Computed values

C15H17AgN2O2S (No. 2) by r2SCAN+SOC -> spin splitting ΔEVB 0.00 meV, coefficient α of the SOC-induced valence-band spin splitting 0.00 eV Å, conduction-band spin splitting 0.00 meV, CB spin-splitting coefficient α 0.00 eV Å
KAuBr2 (No. 166) by r2SCAN+SOC -> spin splitting ΔEVB 0.00 meV, coefficient α of the SOC-induced valence-band spin splitting 0.00 eV Å, conduction-band spin splitting 0.00 meV, CB spin-splitting coefficient α 0.00 eV Å
Li3SrCuN2 (No. 109) by r2SCAN+SOC -> spin splitting ΔEVB 0.00 meV, conduction-band spin splitting 11 meV, CB spin-splitting coefficient α 0.52 eV Å
C8H12N2O6 (No. 14) by r2SCAN+SOC -> spin splitting ΔEVB 0.00 meV, coefficient α of the SOC-induced valence-band spin splitting 0.00 eV Å, conduction-band spin splitting 0.00 meV, CB spin-splitting coefficient α 0.00 eV Å
Tl3La3ZrS8 (R-3m) by r2SCAN+SOC -> spin splitting ΔEVB 0.00 meV, coefficient α of the SOC-induced valence-band spin splitting 0.00 eV Å, conduction-band spin splitting 0.00 meV, CB spin-splitting coefficient α 0.00 eV Å
Sr2CaBi2 (Ibam) by r2SCAN+SOC -> spin splitting ΔEVB 0.00 meV, coefficient α of the SOC-induced valence-band spin splitting 0.00 eV Å, conduction-band spin splitting 0.00 meV, CB spin-splitting coefficient α 0.00 eV Å
PdPtS4 (No. 12) by r2SCAN+SOC -> spin splitting ΔEVB 0.00 meV, coefficient α of the SOC-induced valence-band spin splitting 0.00 eV Å, conduction-band spin splitting 0.00 meV, CB spin-splitting coefficient α 0.00 eV Å
In2(HPO3)3 (No. 176) by r2SCAN+SOC -> spin splitting ΔEVB 0.00 meV, coefficient α of the SOC-induced valence-band spin splitting 0.00 eV Å, conduction-band spin splitting 0.00 meV, CB spin-splitting coefficient α 0.00 eV Å
Sc3GaTe6 (No. 36) by r2SCAN+SOC -> spin splitting ΔEVB 1 meV, coefficient α of the SOC-induced valence-band spin splitting 0.13 eV Å, conduction-band spin splitting 3 meV
LiBa2TcH6 (P-3m1) by r2SCAN+SOC -> spin splitting ΔEVB 0.00 meV, coefficient α of the SOC-induced valence-band spin splitting 0.00 eV Å, conduction-band spin splitting 0.00 meV, CB spin-splitting coefficient α 0.00 eV Å
CaPdAs (Pnma) by r2SCAN+SOC -> spin splitting ΔEVB 0.00 meV, coefficient α of the SOC-induced valence-band spin splitting 0.00 eV Å, conduction-band spin splitting 0.00 meV, CB spin-splitting coefficient α 0.00 eV Å
K3CeAc3O8 (R-3m) by r2SCAN+SOC -> spin splitting ΔEVB 0.00 meV, coefficient α of the SOC-induced valence-band spin splitting 0.00 eV Å, conduction-band spin splitting 0.00 meV, CB spin-splitting coefficient α 0.00 eV Å
Rb3NaF4 (I4/mmm) by r2SCAN+SOC -> spin splitting ΔEVB 0.00 meV, coefficient α of the SOC-induced valence-band spin splitting 0.00 eV Å, conduction-band spin splitting 0.00 meV, CB spin-splitting coefficient α 0.00 eV Å
Tl6TaVS8 (No. 215) by r2SCAN+SOC -> spin splitting ΔEVB 0.00 meV, coefficient α of the SOC-induced valence-band spin splitting 0.06 eV Å, conduction-band spin splitting 0.00 meV
LiI·H2O (No. 51) by r2SCAN+SOC -> spin splitting ΔEVB 0.00 meV, coefficient α of the SOC-induced valence-band spin splitting 0.00 eV Å, conduction-band spin splitting 0.00 meV, CB spin-splitting coefficient α 0.00 eV Å
La3BiO4Br4 (No. 25) by r2SCAN+SOC -> spin splitting ΔEVB 0.00 meV, coefficient α of the SOC-induced valence-band spin splitting 0.12 eV Å, conduction-band spin splitting 620 meV